Calculated properties

formula; symmetry; case; functional; result
Zr3Co2In3; P31m; neutral Zr-on-Co antisite, 24-atom cell, from the pure elements; r2SCAN meta-GGA; E_f 2.35 eV
Ca2IrNi4Sb3; C222; -; HSE06 hybrid DFT; density of states N(E) averaged over approximately E_F ± 0.4 eV 0.595 states/eV per atom